Task: estimate the r²SCAN shifted to the HSE06 gap + spin-orbit coupling result for Na3BiSc2Se6 (space group C2/m).
Answer: refractive index at 589 nm (perpendicular to the ab plane) 2.70, refractive index at 589 nm (along a) 3.10 and refractive index at 589 nm (along b) 3.10

Q: What does r²SCAN+U shifted to the HSE06 gap give for orthorhombic Fr2RbMnO4 (francium rubidium manganese oxide) (space group Imm2)?
A: The refractive index at 589 nm (along a) is 1.85, the refractive index at 589 nm (along b) is 1.86 and the refractive index at 589 nm (along c) is 1.86.